compound & space group & functional & remark & result \\
\hline
Ag2 As2 Sr1 & I4/mmm & DFT (r2SCAN) & - & volumetric mass density 6.77 g/cm³; energy above the convex hull of competing phases 41 meV atom⁻¹; cohesive energy 3.18 eV/atom; DOS at E$_{F}$ 0.36 per eV per atom \\
C3 Se1 Zr4 & R$\bar{3}$m & the learned potential PET-MAD, at its own relaxed structure and not DFT's & - & volume after relaxation with a machine learning potential 14.82 Å3/atom; MLIP formation energy (MLIP-relaxed structures) -1.190 eV/atom; formation energy with respect to competing phases, with relaxations and energies from the same ML interatomic potential 10 meV atom⁻¹ \\
Hf5SbTe4 & Amm2 & rev-vdW-DF2 & - & volume 23 Å3/atom \\
As1 Ca1 I1 Mg1 & P$\bar{3}$m1 & HSE06+D3 & - & net magnetic moment μ 0.0 Bohr magnetons per atom \\
Br2 Cd1 H6 N2 & C2/m & r2SCAN+D4 & - & volumetric mass density 3.44 g/cm³; energy above the convex hull of competing phases -72 meV atom⁻¹ \\
As1 I5 Nb3 Te1 & Pm & a sum over the Fermi surface (r2SCAN on LDA's structure, without spin-orbit coupling) & - & average plasma frequency 1.00 eV; ħω_p (minimum over directions) 0.40 eV; largest principal plasma frequency 1.61 eV; root mean square Fermi velocity 1.76 10⁵ m/s; ρλ product 114.5 10⁻¹⁶ Ω m²; resistivity–mean free path product along the most favorable axis 55.6 10⁻¹⁶ Ω m² \\
K2 Nb2 O12 Si3 & P2$_{1}$3 & r2SCAN, of the electrons alone, at long wavelengths & - & optical refractive index 1.841; optical birefringence 0.000 \\
NiCuAu2 & Fm-3m & DFT (r2SCAN) & - & volume 14 Å3/atom \\
Cu3 Ga8 V2 & I$\bar{4}$3d & DFT (r2SCAN) & - & volumetric mass density 7.06 g/cm³; energy above the convex hull of competing phases -25 meV atom⁻¹; cohesive energy 3.59 eV/atom; DOS at E$_{F}$ 0.22 per eV per atom \\
As1 Ba2 F2 Mn2 Sb1 & P4/nmm & DFT (r2SCAN) & or more & maximum directional electron effective mass 50 m_e; highest hole effective mass in any crystal direction 50 m_e \\
C7 K1 N7 Pt3 & C2 & HSE06, on the structure from r2SCAN & - & ε$_{∞}$ (HSE06) 3.03 \\
C2 La1 N4 Rb1 & R$\bar{3}$m & hybrid DFT (HSE06) & - & calculated E$_{g}$ (direct) 4.24 eV \\